Calculated properties

AuAs$_2$F$_{12}$ [P$\bar{1}$, no. 2], selenium-for-fluorine substitution (site 5 of 6), 1 of 24 replaced; r2SCAN+D3(BJ); a-axis lattice constant: 5.181 Å; b-axis length: 5.321 Å; cell length c: 8.767 Å; mean nearest-neighbor distance d$_{NN}$ of the dopant site: 2.376 Å; relative change in mean atomic volume: 7.090 %